{"formula": "orthorhombic CaGa₄Ni", "sg": "Pmma", "xc": "r²SCAN", "cell parameter a [Å]": 7.569, "unit cell dimension b [Å]": 3.963, "lattice constant c [Å]": 6.895}
{"formula": "triclinic Al₂As₄Ba₂Ca", "sg": "P1̄", "case": "mercury-on-aluminum substitution, on 1 of 8 sublattice sites", "xc": "r²SCAN", "cell parameter a [Å]": 4.206, "unit cell dimension b [Å]": 7.701, "lattice constant c [Å]": 8.297, "⟨dNN⟩ (dopant site, 4-fold coordination) [Å]": 2.753, "lattice volume change on a per-atom basis [%]": 0.301}
{"formula": "C11b PdTi₂", "case": "tungsten-on-palladium substitution, W doping level: 20%", "xc": "r²SCAN", "cell parameter a [Å]": 3.118, "lattice constant c [Å]": 9.825, "⟨dNN⟩ (dopant site, 8-fold coordination) [Å]": 2.694, "lattice volume change on a per-atom basis [%]": -0.074}
{"formula": "monoclinic As₂BaIn₂", "sg": "P2/m", "case": "selenium-on-arsenic substitution (site 2 of 4), Se doping level: 6.25%", "xc": "r²SCAN", "cell parameter a [Å]": 10.35, "unit cell dimension b [Å]": 4.381, "lattice constant c [Å]": 13.43, "⟨dNN⟩ (dopant site, 3-fold coordination) [Å]": 2.836, "lattice volume change on a per-atom basis [%]": 0.781}
{"formula": "Pb2Ti3O8", "sg": "C2/m", "xc": "HSE", "cell parameter a [Å]": 12.79, "unit cell dimension b [Å]": 5.976, "lattice constant c [Å]": 5.130, "theoretical density [g/cc]": 6.176, "mean nearest-neighbour (NN) spacing [Å]": 1.987, "β angle of the conventional unit cell [deg]": 109.8}
{"formula": "orthorhombic CdHgMg₂Te₄", "sg": "Amm2", "case": "bismuth-on-tellurium substitution (next to 1 Cd, 1 Hg and 2 Mg), on 1 of 16 sublattice sites", "xc": "r²SCAN", "cell parameter a [Å]": 4.583, "unit cell dimension b [Å]": 9.230, "lattice constant c [Å]": 13.13, "⟨dNN⟩ (dopant site, 4-fold coordination) [Å]": 2.858, "lattice volume change on a per-atom basis [%]": 0.500}
{"formula": "trigonal Co₃GaMn₂", "sg": "P3̄m1", "case": "aluminum-on-gallium substitution, on 1 of 6 sublattice sites", "xc": "GGA-PBEsol", "cell parameter a [Å]": 3.975, "lattice constant c [Å]": 9.759, "⟨dNN⟩ (dopant site, 8-fold coordination) [Å]": 2.442, "lattice volume change on a per-atom basis [%]": -0.039}
{"formula": "corundum vanadium trioxide", "xc": "GGA-PBEsol", "cell parameter a [Å]": 4.775, "lattice constant c [Å]": 14.23, "observed": "a = 4.954, c = 14.008 Å (karelianite)"}
{"formula": "rhombohedral Ag₃SSe₃Ta", "sg": "R3m", "case": "gold-on-silver substitution, on 1 of 12 sublattice sites", "xc": "HSE", "cell parameter a [Å]": 8.709, "lattice constant c [Å]": 11.06, "⟨dNN⟩ (dopant site, 4-fold coordination) [Å]": 2.587, "lattice volume change on a per-atom basis [%]": -0.811}
{"formula": "monoclinic Al₇Y₃Zn₂", "sg": "C2/m", "case": "zirconium-on-yttrium substitution (16-fold site), on 1 of 9 sublattice sites", "xc": "r²SCAN", "cell parameter a [Å]": 9.523, "unit cell dimension b [Å]": 5.497, "lattice constant c [Å]": 9.118, "⟨dNN⟩ (dopant site, 16-fold coordination) [Å]": 3.231, "lattice volume change on a per-atom basis [%]": -1.180}
{"formula": "Mg3Y4Sn", "sg": "R-3m", "case": "Pb substituting for Mg (next to 3 Mg, 3 Sn and 8 Y), 1 in 12", "xc": "r²SCAN", "cell parameter a [Å]": 5.333, "lattice constant c [Å]": 26.20, "⟨dNN⟩ (dopant site, 14-fold coordination) [Å]": 3.527, "lattice volume change on a per-atom basis [%]": 0.062}
{"formula": "tetragonal Pb₂SSe", "sg": "P4/mmm", "case": "(001) biaxial strain, ε∥ = +0.75%", "xc": "GGA-PBEsol", "cell parameter a [Å]": 4.281, "lattice constant c [Å]": 5.994}